When Ti3GaN(100) in P4/mbm, #127 (thickness t = 8.5 Å) is calculated with HSE06 hybrid DFT, the computed band gap E_g is 0.00 eV.
When Ce3Rh2 in R-3, #148 is calculated with SOGGA, the computed band gap E_g is 0.00 eV.
We ran HSE12 on a (10-10) film of VMoSi (about 12 Å thick (on the ordered crystal's own axes), with Nb for the outermost V) and found that its computed band gap E_g is 0.00 eV.
We ran r2SCAN meta-GGA on Ti2MoAl(110) in P4/mmm, #123 (thickness t = 9.1 Å) and found that its computed band gap E_g is 0.00 eV.